Calculated properties

Crystal	Space group	System	Method	Formation energy [eV per atom]
trigonal Ti36N42H	P3	treated as non-magnetic	DFT (r2SCAN)	-1.78
orthorhombic ThZr2N4	Cmcm	-	DFT (r2SCAN)	-1.85
orthorhombic TiWO5	Pnma	-	r²SCAN+U	-2.62
rhombohedral EuZr3C2N2	R-3m	-	DFT (r2SCAN)	-1.36
orthorhombic LaPd2	Pnma	-	DFT (r2SCAN)	-0.80
CsPd2Te3	R-3m	-	DFT (r2SCAN)	-0.67
tetragonal LaBi2CuO4Br2	I-4m2	-	hybrid DFT (HSE06)	-1.67
YAgTh2Te6	C2/m	-	r²SCAN+D4	-1.26